DFT results

Calculations on ordered Ga0.8Al0.2As (space group No. 44) (-2.25% strain along the [100] axis, no transverse cell relaxation) with HSE06@PBE yield a theoretical band gap of 1.53 eV. When Ga0.8Al0.2As (alloy, F-43m) is measured, the band gap is 1.7 eV (film, host layers of quantum well solar cell).

Calculations on PbSi5C5Sn (space group P3m1) with LDA yield a density of states within about 0.4 eV of the Fermi level of 0.135 states/eV per atom.